Simulation summary

Compound & Symmetry & Case & Theory & Cell volume per atom [Å³ per atom] \\
\hline
Hf3Nb3C4 & P3m1 & - & PET-OMAD-S (machine-learned potential) & 14.0 \\
Hf$_5$CN$_4$ & R$\bar{3}$m & +2% biaxial strain parallel to (0001) & PBEsol & 11.8 \\